| Compound | System | Method | Remark | Result |
|---|---|---|---|---|
| NH2 adsorbed on amorphous HfO2 with 6.7 F per nm² | coverage 0.84 per nm², intact | rev-vdW-DF2//r²SCAN+rVV10 | not checked against measurements; one small patch, and a learned potential made the glass; the surface is metastable, as it has a lower form; a bond of the surface opens | adsorption energy, negative when adsorption is favourable -1.23 eV |
| SOCl2 adsorbed on Si0.5Ge0.5(100)-(2×1), with one H on each dimer atom | coverage 0.82 per nm², intact | r²SCAN+rVV10 | not checked against measurements; one random arrangement of the alloy; at best metastable, as a reacted form is lower in r2SCAN+rVV10 | adsorption energy, negative when adsorption is favourable -0.36 eV |
| MoOCl3 on the Si-terminated tetragonal MoSi2(112) surface at an initial O coverage of 12.1 atoms/nm² | cell cross-section 1.24 nm^2 | optB88-vdW//rev-vdW-DF2 | the same calculation in rev-vdW-DF2 missed its lab check on clean surfaces; the surface itself rearranges; it may split as it lands; the layer has a lower arrangement that the search missed; may include a further rebuilding of the surface | surface binding energy of the adsorbate, E_b (negative if bound) -0.81 eV |
| AlMe2Cl adsorbed on bare β-Si3N4(0001) | molecular adsorbate, areal density 0.67 nm⁻² | rev-vdW-DF2//r²SCAN+rVV10 | not checked against measurements; counts from the monomer, though the vapour can be largely dimers; the surface is metastable, as it has a lower form; at best metastable, as a reacted form is lower in r2SCAN+rVV10 | adsorption energy, negative when adsorption is favourable -3.77 eV |